Simulation summary

ThCs2Cl6 (space group Fm-3m) | MN12-SX | computed max. energy gap near E_F 6.276 eV | computed ε(lowest unoccupied) − ε(highest occupied) 6.276 eV
InCu2Mg(110) surface (space group Fm-3m), thickness t = 4.4 Å | PET-OMat-S (machine-learned potential) | surface energy per unit area 0.82 J/m^2
Sc2Ni3SnGe (space group Pm) | GGA-PBEsol | heat of formation -0.66 eV atom⁻¹
Rh3Cr (space group Pm-3m), Ti_Cr, site fraction 1/8 | HSE06 | density of states N(E) averaged over approximately E_F ± 0.4 eV 0.730 states/eV per atom | spin polarization around the Fermi energy 18.30 % | cell spin magnetic moment 14.83 Bohr magnetons | largest local magnetic moment (spin contribution) 3.340 Bohr magnetons
AlWTi2 (space group Fm-3m), Hf_Ti, site fraction 1/16 | r²SCAN | density of states N(E) averaged over approximately E_F ± 0.4 eV 0.614 states/eV per atom
NiCoY2O6 (space group R-3), Zn_Ni, site fraction 1/4 | HSE06 | lattice constant a 5.403 Å | cell parameter along the c axis 12.56 Å | average bond length at the dopant site (6 nearest neighbors) 2.041 Å | ΔV/V (per-atom volumes) 0.592 %
Mn12Th (space group I4/mmm), Mo_Mn (14-fold site), site fraction 1/24 | GGA-PBEsol (remark: doubtful: the cells may be in different spin or electronic states, so their differences needn't come from the stated change) | mean nearest-neighbor distance d_NN of the dopant site 2.328 Å | ΔV/V (per-atom volumes) 1.813 %
CdSe (space group Fm-3m), Sb substituting for Se, 1 in 27 | r²SCAN | computed ε(lowest unoccupied) − ε(highest occupied) 0.000 eV
Rb2Cs2OBr2 (space group I4/mmm), V_Br[0], 35-site supercell, all Δμ = 0 relative to the elemental phases | GGA-PBEsol | formation energy E_f 4.02 eV
MgMnF4 (space group C2/c), (001) surface, 5.5 Å film | HISS | electron affinity 1.94 eV
Sc6BiO12 (space group R-3), (11-20) surface, 9.4 Å film | GGA-PBEsol | density of states N(E) averaged over approximately E_F ± 0.2 eV 0.608 states/eV per atom
InZn2Au2 (space group I4/mmm), Sn_In, site fraction 1/5 | r2SCAN+SOC (remark: doubtful: it includes the strain energy of another functional's geometry) | energy of substitution 0.26 eV